{"formula": "amorphous InGaZnO4", "case": "12 O atoms (those within 4 Å of the defect) at interstitial H (charge -1; as H on metal; nearest metals In at 1.9 Å, In at 2.2 Å, Ga at 2.6 Å, Ga at 2.6 Å and Zn at 2.8 Å)", "xc": "r2SCAN", "remark": "not checked against measurements; a learned potential made the glass; usually not the lowest form at this charge; without the cell's charged background, about 0.2 eV higher per unit of positive charge", "mean initial-state O 1s binding-energy shift (relative to the same atoms without the defect) [eV]": -0.12}